Calculated properties

- La3InSe6 in Cmc21: r2SCAN and r2SCAN+rVV10 high-frequency dielectric constant 6.69, ionic dielectric constant ε_ion 6.86, RI 2.59, birefringence δ 0.093, reflectivity below the band gap 0.196, clamped-ion polarisability 46.9 Å³ per formula unit
- ZnF2 in Pbcn: DFT (r2SCAN) Zn-projected mean phonon frequency 189 cm^-1, F-projected mean phonon frequency 292 cm^-1
- Na2Si2S5 in Cmcm: DFT (r2SCAN) averaged Na self-IFC 20 N/m, averaged Si self-IFC 324 N/m, averaged S self-IFC 161 N/m
- Ba2Mg(BO3)2 in R-3m: DFT (r2SCAN) calculated minimum direct band gap 5.61 eV
- LiY(CN2)2 in Pbcn, electrons: r2SCAN with spin–orbit coupling maximum S²σ/τ at 300 K 18 ×10¹⁰ W/(m K² s), maximum S²σ/τ at 600 K 39 ×10¹⁰ W/(m K² s), maximum S²σ/τ at 900 K 46 ×10¹⁰ W/(m K² s)
- Ce3Tl in Pm-3m, inner-shell 3d5/2 electrons of Ce atoms: hybrid DFT (HSE06) binding energy with respect to E_F 872.54 eV
- Y3ScO6 in R-3, electrons: HSE06 with spin–orbit coupling thermopower S with 1e+18 carriers/cm³ at 300 K -406 uV/K, thermopower S with 1e+19 carriers/cm³ at 300 K -215 uV/K, thermopower S with 1e+20 carriers/cm³ at 300 K -79 uV/K, thermopower S with 1e+21 carriers/cm³ at 300 K -46 uV/K
- In2Te in P-3m1: DFT (r2SCAN) Eliashberg coupling constant λ 0.56, share of the total EPC constant due to the three lowest-frequency phonon branches 46 %, superconducting transition temperature 0.89 K, anisotropic superconducting transition temperature 0.91 K, superconducting transition temperature from the McMillan formula 1.0 K, Allen-Dynes superconducting critical temperature 1.0 K
- Ca3PCl3 perovskite: r2SCAN+rVV10 and r2SCAN ν of the strongest IR band 205 cm^-1, band strength A of the most intense IR absorption 1424 km/mol, total integrated IR intensity 2531 km/mol, largest ω_LO among the polar modes 351 cm^-1
- Ag3VSeS3 in R3m: HSE06 with spin–orbit coupling (remark: The electrons are so heavy that they may hop rather than move in bands, which the calculation assumes) carrier concentration n = p in the undoped material at 900 K 2.4e+16 cm⁻³
- Cu2ZnSnS4 in I-4: DFT (r2SCAN) specific heat c at T = 300 K 0.419 J/g·K
- Ba2ZnSi2O7 in C2/c, holes: r2SCAN with spin–orbit coupling thermopower S with 1e+18 carriers/cm³ at 600 K 758 uV/K, thermopower S with 1e+19 carriers/cm³ at 600 K 560 uV/K, thermopower S with 1e+20 carriers/cm³ at 600 K 362 uV/K, thermopower S with 1e+21 carriers/cm³ at 600 K 169 uV/K
- Bi4V2O11 in Cm: DFT (r2SCAN) ν of the strongest IR band 750 cm^-1, band strength A of the most intense IR absorption 3121 km/mol, total integrated IR intensity 19801 km/mol, largest ω_LO among the polar modes 971 cm^-1
- SrBPO5 in P3121, electrons: HSE06 with spin–orbit coupling maximum S²σ/τ at 300 K 2.9 ×10¹⁰ W/(m K² s), maximum S²σ/τ at 600 K 8.0 ×10¹⁰ W/(m K² s), maximum S²σ/τ at 900 K 14 ×10¹⁰ W/(m K² s)
- BaV4O9 in P2/c: r2SCAN+U (remark: without LO-TO splitting) ω_max(Γ) 999 cm^-1
- La3MnS6 in Cmc2_1, at 300 K: r2SCAN+rVV10 frequency at 50% cumulative lattice thermal conductivity for 100 nm grains 41 cm^-1, frequency at 90% cumulative lattice thermal conductivity for 100 nm grains 112 cm^-1